Calculated properties

formula  case  theory  result
clean RuAl(110)  recoil ejection of Al from the surface, kick along the outward normal to the Al atom, which has 6 Al-Ru and 4 Al-Al bonds to the surface and lies 0.01 Å below the highest atom, 1.00 nm² cell at 0 K, one trajectory after a recoil of 7.821 eV  r2SCAN molecular dynamics  restoring force on the aluminum atom at t = 7.29 fs 1.62 eV/Å; restoring force on the aluminum atom at t = 15 fs 2.34 eV/Å; restoring force on the aluminum atom at t = 22 fs 2.62 eV/Å; restoring force on the aluminum atom at t = 31.51 fs 2.15 eV/Å; restoring force on the aluminum atom at t = 42.53 fs 1.48 eV/Å; restoring force on the aluminum atom at t = 52.99 fs 1.19 eV/Å
Al(111) without adsorbates  recoil ejection of Al from the surface, kick 25° from the outward normal at a random open azimuth to the Al atom, which has 9 Al-Al bonds to the surface and is outermost, 0.83 nm² cell at 0 K, one trajectory after a recoil of 5.38 eV  r2SCAN molecular dynamics  restoring force on the aluminum atom at t = 75.45 fs 1.05 eV/Å; restoring force on the aluminum atom at t = 92.78 fs 0.89 eV/Å; restoring force on the aluminum atom at t = 115.39 fs 0.47 eV/Å; restoring force on the aluminum atom at t = 140.2 fs 0.27 eV/Å